DFT results

G0W0 with the Bethe-Salpeter equation (from r²SCAN) predicts that Cs2Li2TiO4 (space group P-1) (remark: estimated for the indirect exciton, with the direct one at 5.30 eV) has a calculated optical gap by G0W0 and the Bethe-Salpeter equation of 5.19 eV.
G0W0 with the Wannier-Mott model (from r²SCAN) gives monoclinic AgAuCl6K2 (space group C2/m) (remark: with the Wannier-Mott model standing in for that equation) a calculated optical gap by G0W0 and the Bethe-Salpeter equation of 0.91 eV.
G0W0 with the Bethe-Salpeter equation (from r²SCAN) gives berlinite (AlO4P) (space group P3121) a calculated optical gap by G0W0 and the Bethe-Salpeter equation of 8.59 eV, an energy of the lowest direct exciton by G0W0 and the Bethe-Salpeter equation of 8.68 eV and a calculated binding energy of the exciton that the optical gap counts of 1.12 eV. In the lab, AlO4P (phase not stated) shows an optical gap of 8.1 eV.
G0W0 with the Bethe-Salpeter equation (from r²SCAN) predicts that monoclinic AlBa2H7 (space group C2/c) (remark: estimated for the indirect exciton, with the direct one at 4.58 eV) has a calculated optical gap by G0W0 and the Bethe-Salpeter equation of 4.44 eV.